Simulation summary

formula & space group & system & method & remark & vertical emission energy for radiative capture of an electron by the defect in charge state +2 [eV] & Franck-Condon photoionization energy for electron release from charge +1 [eV] & vertical emission energy for radiative capture of a hole by the defect in charge state +1 [eV] & vertical optical ionization energy, hole to the valence band, initial charge state +2 [eV] \\
\hline
zinc blende cadmium telluride & F-43m & Os on the Cd site (OsCd), spin-polarized, total moment 0 μB at charge state +2 and 1 μB at charge state +1 & r²SCAN & such energies were too low in their lab check & 0.62 & 1.06 & 0.11 & 0.56 \\